DFT results

Calculations on an O atom (bonded to 3 In and 1 Ga; 3.86 Å from the defect) at interstitial H (charge +1; as a hydroxyl; nearest metals Zn at 2.5 Å, Zn at 2.5 Å, In at 2.8 Å, In at 2.8 Å and Ga at 2.9 Å) in low-density a-InGaZnO4 (ρ = 5.24 g/cm³) with DFT-r2SCAN (remark: such values missed their lab check; a learned potential made the glass; includes a lasting rearrangement of the glass) yield an oxygen-17 quadrupolar coupling C_Q of 2.66 MHz and an asymmetry parameter of the nuclear quadrupole interaction of 0.17.